aqueous-phase rupture of the Hf–O linkage in Hf(OH)₃-OHf(OH)₃, a cluster mimicking HfO₂, by HF₂⁻ in the presence of NH₄⁺, 3 further explicit waters, etchant at 1 mol/L, its parts already together, an alternative to the lowest path found, a path on which the metal first binds the new group by r2SCAN-D4/SMD//B3LYP-D4 (remark: this method missed its lab check; the metal has fewer neighbors than in many solids, so may react far more easily than its film; the metal may hold too few waters; ωB97M-V's barriers on metals are below measured ones; forms with a further bridge, which can be much lower, were left out) → Gibbs free energy barrier at 25 °C (largest rise from the reactants or any preceding minimum) 83.2 kJ mol⁻¹
gaseous LaI2(OH), name: hydroxodiiodolanthanum by B2GP-PLYP-D3(BJ)//ωB97X-D3(BJ) (remark: not checked against measurements; probably a little low, as the bonds to iodine come out too short) → vertical EA 1.15 eV, first VDE of the corresponding monoanion 1.30 eV
amorphous GaZnO_x (Ga/Zn = 2/1), O atom (bonded to 3 Ga; to 3 Ga and 1 Zn without the defect; 3.35 Å from the defect) at an O vacancy (charge +2; the missing O was bonded to 2 Ga and 1 Zn; nearest metals Zn at 2.6 Å, Ga at 2.9 Å, Ga at 3.0 Å, Ga at 3.1 Å and Ga at 3.2 Å) by LAK on r2SCAN geometries (remark: such values missed their lab check; a learned potential made the glass) → ¹⁷O quadrupole coupling constant (C_Q) 3.94 MHz
gallium antimonide-I, Ge_{Sb}, charge -1, no free-carrier scattering, 1e20 defects/cm³ by r2SCAN + T-matrix and Boltzmann transport (remark: this method missed its lab check on dopants that give free carriers; the defect's scattering is probably a little low) → mean phonon scattering rate at 0.5 THz due solely to defect-induced IFC changes 0.0012 ns⁻¹, mean phonon scattering rate at 1 THz due solely to defect-induced IFC changes 0.061 ns⁻¹, mean phonon scattering rate at 1.5 THz due solely to defect-induced IFC changes 2.6 ns⁻¹, mean phonon scattering rate at 2 THz due solely to defect-induced IFC changes 5.1 ns⁻¹, mean phonon scattering rate at 3 THz due solely to defect-induced IFC changes 0.38 ns⁻¹